Calculated properties

2H-molybdenum disulphide in #194, selenium at the sulfur position neighboring a sulfur vacancy, 2H polytype, at the measured lattice, charge 0, atom: Se with 3 Mo at 2.51 to 2.55 Å and 3 S at 3.10 to 3.21 Å, part of the defect by PBEsol ΔSCF on r2SCAN geometries (remark: such values missed their lab check, which had only other elements) -> Se 3d XPS chemical shift vs. Se on the S site (q = 0) -0.03 eV
zinc(II) selenide, lithium at the zinc position neighboring lithium at the zinc position, charge 0, atom: Se with 1 Se at 2.45 Å, 1 Li at 2.52 Å and 2 Zn at 2.52 Å, 2.5 Å from the defect by r2SCAN ΔSCF (remark: such values missed their lab check, which had only other elements; less sure, as charge may have moved towards the hole) -> Se 3d core-level binding energy shift from the defect-free crystal 0.64 eV, screening contribution to the Se 3d binding-energy shift with respect to the pristine crystal -0.28 eV